First-principles data

[DFT (r2SCAN)] monoclinic Cd3PbSi2O9 in P21/c: crystallographic density D_x = 6.46 g/cm³, energy relative to competing phases = 20 meV per atom, E_coh per atom = 4.66 eV/atom
[DFT (r2SCAN)] Pd30Zn4As in Pmmm: ΔH_f = -0.2 eV/atom
[DFT (r2SCAN)] orthorhombic Pd-Tl compound Pd13Tl3 in Amm2: net spin moment = 0.0 μ_B/atom
[GW (G0W0@r²SCAN)] triclinic Cd7TlP16 (cadmium thallium phosphide) in P1, start: r²SCAN: calculated VBM–CBM gap = 0.9 eV
[DFT (r2SCAN)] PbSi9O20 in I-4: crystallographic density D_x = 2.79 g/cm³, energy relative to competing phases = 57 meV per atom, E_coh per atom = 6.15 eV/atom
[a learned potential, on a structure that the potential relaxed and DFT didn't] monoclinic K3GaV2O8 (potassium gallium vanadium oxide) in C2: volume of the MLFF-optimized structure without DFT optimization = 15.65 Å3/atom, E_f (MLIP energy and geometry, not DFT-relaxed) = -2.364 eV/atom, energy relative to competing phases from a machine-learning potential, on a geometry optimized with the potential but not with DFT = 36 meV per atom
[a search for hops corrected in HSE06 (with a learned potential, which alone relaxed some or all structures)] Mg10Mn3O16 in C2/m, ion: Cu, by: interstitial, directions: 1: lowest barrier to long-range interstitial Cu migration with the HSE06 hybrid functional = 2.43 eV
[DFT (r2SCAN)] cubic Ti-Fe-Co-Ga compound Ti2FeCo3Ga2 in Pn-3m: crystallographic density D_x = 7.91 g/cm³, energy relative to competing phases = 18 meV per atom, E_coh per atom = 4.67 eV/atom, DOS at the Fermi level = 0.30 per eV per atom
[DFT (r2SCAN)] rhombohedral Mg16NiTi15O48 (magnesium nickel titanium oxide) in R3: bulk modulus K = 178 GPa
[DFT (r2SCAN)] Ni3In2Sb in P-3m1: modulus of rigidity (G) = 54 GPa, Young modulus = 141 GPa
[hybrid DFT (HSE06)] Cu2ReBr6 in Pnn2: calculated smallest direct band-gap energy E_g,dir = 2.13 eV, calculated band gap with SOC = 2.05 eV
[DFT (r2SCAN)] Ti13B12 in Cmmm: net spin moment = 0.0 μ_B/atom
[BEEF-vdW, on RPBE's structures] tetragonal Hf4N5 (hafnium nitride) in I4/m, (001) face: ΔE_ads of H* (DFT, BEEF-vdW) = 0.07 eV, BEEF-vdW adsorption energy of OH = -1.44 eV, ΔE_H* − ΔE_OH* (BEEF-vdW) = 1.51 eV
[DFT (r2SCAN)] orthorhombic Y-Sc-Ni compound Y2ScNi in Pnma: bulk modulus K = 57 GPa
[DFT (r2SCAN)] trigonal Nb2Ta2C3As2 in P-3m1: net spin moment = 0.0 μ_B/atom
[hybrid DFT (HSE06)] orthorhombic Na6O2Te in Pbam: mean atomic volume = 21 Å3/atom
[hybrid DFT (HSE06)] AuHf2Ti9O24 in P2: calculated VBM–CBM gap = 2.2 eV
[r²SCAN+rVV10, against HSE06's band edges] trigonal Be4TeSe3 in P3m1, H interstitial (H_i): defect formation energy of interstitial hydrogen in the +1 charge state for E_F at the top of the valence band = 2.41 eV
[DFT (r2SCAN)] tetragonal Ti-Zn-Ga compound TiZnGa2 in P4/mmm: crystallographic density D_x = 7.05 g/cm³, energy relative to competing phases = 5 meV per atom, E_coh per atom = 3.37 eV/atom, DOS at the Fermi level = 0.27 per eV per atom
[DFT (r2SCAN)] RaSnO3 in P63/mmc: mean atomic volume = 15 Å3/atom
[hybrid DFT (HSE06)] trigonal La5Y3O12 (lanthanum yttrium oxide) in P3m1: ΔH_f = -3.5 eV/atom
[r²SCAN+rVV10] orthorhombic K2PdTe2 (potassium palladium telluride) in Immm: mean atomic volume = 32 Å3/atom
[hybrid DFT (HSE06)] monoclinic B29C14N29 in Cm: calculated VBM–CBM gap = 1.2 eV
[DFT (r2SCAN)] monoclinic CsCo20As6 (cesium cobalt arsenide) in Cm: modulus of rigidity (G) = 25 GPa, Young modulus = 65 GPa